{"compound": "Ge3 Pb1 Si3 Sn1", "space_group": "Pm", "method": "N12", "volume [Å³/atom]": 24.5}
{"compound": "Re1 S3 Se1 V1", "space_group": "P3m1", "method": "r2SCAN+D3(BJ)", "volume [Å³/atom]": 17.4}
{"compound": "Ca1 Mo2 O8 Sr1", "space_group": "I-4", "method": "PET-OMAD-S (machine-learned potential)", "volume [Å³/atom]": 13.6}
{"compound": "Cs2 P2 Sn1", "space_group": "Ibam", "method": "MS-PBEl", "volume [Å³/atom]": 39.7}